bare a-InGaZnO4 surface, F atom (bonded to Zn and In of the surface) of reacted HF (split into F (on In and Zn) and H (on O)), areal coverage of 0.86 per square nanometer
functional: r²SCAN+rVV10
remark: one small patch, and a learned potential made the glass; other products may be lower
adsorbate–substrate bond distance d(F–Zn): 2.06 Å
adsorbate–substrate bond distance d(F–In): 2.13 Å
height z (z = 0 at the top heavy atom of the adsorbate-free surface): -2.3 Å